Compound	Space group	System	Theory	Remark	Result
In1 Lu3 O6	R3̄	-	r2SCAN+D3(BJ)	doubtful: it includes the strain energy of another functional's geometry	ΔHf -3.41 eV per atom
P1 S2 Sc4 Si1	I4̄m2	(100) face, thickness t = 13.1 Å	DFT (r2SCAN)	-	D(E) averaged from about 0.2 eV below to about 0.2 eV above EF 0.229 states/eV per atom
Al1 Fe1 Li2 O4	Pmn2₁	neutral O vacancy (V_O) (site 1 of 3), simulation box of 32 atoms	DFT (r2SCAN)	-	total spin moment ms of the cell 18 μB; maximum local spin moment 3.977 μB
Ag1 In1 Mg2 S4	Cm	(010) face, thickness t = 10.1 Å	hybrid DFT (HSE06)	-	conduction band minimum below the vacuum level 3.89 eV
Cd2 Sm1	-	(101̄0)-oriented film, approx. thickness 9 Å, Ag instead of the outermost Cd	DFT (PBEsol)	-	net magnetic moment μ 2.10 μB/atom
Mo1 Ta2	P3̄m1	(101̄0) face, thickness t = 11.9 Å	DFT (PBEsol)	-	D(E) averaged from about 0.2 eV below to about 0.2 eV above EF 0.922 states/eV per atom
Al2 Ca1 Se4	Cccm	neutral interstitial Al (Alᵢ), vs. pure elements, 28 atoms/cell	SCAN+rVV10	doubtful: it includes the strain energy of another functional's geometry	defect formation enthalpy ΔHf 2.75 eV
Ba1 Ca1 Ga2 Pt2	P3̄m1	neutral Ca vacancy (V_Ca), vs. pure elements, 24 atoms/cell	DFT (r2SCAN)	-	defect formation enthalpy ΔHf 2.96 eV
Cu2 Pd1 Y4 Zn1	-	(112̄0)-oriented film, thickness ≈ 7 Å, indexed as {110} in the underlying cubic cell	DFT (r2SCAN)	-	D(E) averaged from about 0.2 eV below to about 0.2 eV above EF 0.811 states/eV per atom
In2 Nb1 O8 Ta1	P2	-	DFT (PBEsol)	-	polycrystalline longitudinal sound velocity 6.099 km s⁻¹; speed of sound (shear waves, polycrystal) 3.073 km s⁻¹; Debye temperature (elastic) 447.0 K
zirconium monotelluride (ZrTe)	-	(110)-oriented film, approx. thickness 10 Å, Se instead of the outermost Te	hybrid DFT (HSE06)	-	computed band gap 0.00 eV
Co1 Ir2 Sc3 Sn3	P6̄2m	neutral Sn vacancy (V_Sn), simulation box of 27 atoms	r2SCAN+rVV10	-	D(E) averaged from about 0.4 eV below to about 0.4 eV above EF 0.477 states/eV per atom; spin polarization near EF -6.49 %; total spin moment ms of the cell 1.706 μB; maximum local spin moment 0.832 μB
CdHg2S3	Cc	(010) surface, 12.4 Å film	HLE16	-	ionization energy 7.29 eV
W5Mo	C2/m	(110) surface, 12.0 Å film	r2SCAN+SOC	doubtful: it includes the strain energy of another functional's geometry	surface energy per unit area 4.00 J/m²
Cr1 Mn3 V4	P4/mmm	Mo-for-Cr substitution (Mo_Cr), substitution level 1/4	DFT (r2SCAN)	-	energy of substitution 0.15 eV
phenacite-type germanium nitride	-	Ag-for-Ge substitution (Ag_Ge), 8.33% Ag-doped	DD-RSH-CAM	doubtful	computed largest gap near EF 2.294 eV